Computed values

In<sub>3</sub>Sc<sub>4</sub>Si (Pmm2, #25); r2SCAN; ρ × λ (worst axis) 26.6 ×10⁻¹⁶ Ω m²
Cu<sub>2</sub>Pd<sub>5</sub>Cr (Pbam, #55); r2SCAN; ρ × λ (worst axis) 17.4 ×10⁻¹⁶ Ω m²; degree of spin polarization of the current 2 %
InBa<sub>3</sub> (P6<sub>3</sub>/mmc, #194); r2SCAN; ρ × λ (worst axis) 91.4 ×10⁻¹⁶ Ω m²; degree of spin polarization of the current 23 %
InYb<sub>2</sub>Ge<sub>2</sub> (P4/mbm, #127); r2SCAN; ρ × λ (worst axis) 20.1 ×10⁻¹⁶ Ω m²
U2Mn2C3 (C2/m); r2SCAN; ρ × λ (worst axis) 62.1 ×10⁻¹⁶ Ω m²
Pt<sub>2</sub>Ba (P6/mmm, #191); r2SCAN; ρ × λ (worst axis) 199 ×10⁻¹⁶ Ω m²
Tl<sub>4</sub>Sr<sub>9</sub>H (I4/m, #87); r2SCAN; ρ × λ (worst axis) 47.8 ×10⁻¹⁶ Ω m²
Nb2CrRu (P4/mmm); r2SCAN; ρ × λ (worst axis) 17.7 ×10⁻¹⁶ Ω m²
Ga<sub>2</sub>Pd<sub>3</sub>Mg (P4/mmm, #123); r2SCAN; ρ × λ (worst axis) 13.6 ×10⁻¹⁶ Ω m²
PtIr<sub>3</sub>Sr<sub>2</sub>Sb<sub>4</sub> (P-4m2, #115); r2SCAN; ρ × λ (worst axis) 62.6 ×10⁻¹⁶ Ω m²
La2FeIr3P4 (P-4m2); r2SCAN; ρ × λ (worst axis) 51.7 ×10⁻¹⁶ Ω m²
Rh<sub>3</sub>Zr<sub>3</sub>Mg<sub>2</sub> (P6<sub>3</sub>/mcm, #193); r2SCAN; ρ × λ (worst axis) 19.4 ×10⁻¹⁶ Ω m²
Ru<sub>3</sub>FeZr<sub>4</sub> (P4/mmm, #123); r2SCAN; ρ × λ (worst axis) 36.4 ×10⁻¹⁶ Ω m²
Nb5Ga2Sn (Fmmm); r2SCAN; ρ × λ (worst axis) 24.1 ×10⁻¹⁶ Ω m²
SnPd<sub>7</sub>Si<sub>2</sub> (I4/mmm, #139); r2SCAN; ρ × λ (worst axis) 14.7 ×10⁻¹⁶ Ω m²
GaCaSr<sub>2</sub>O (P4/mmm, #123); r2SCAN+rVV10; ρ × λ (worst axis) 43.9 ×10⁻¹⁶ Ω m²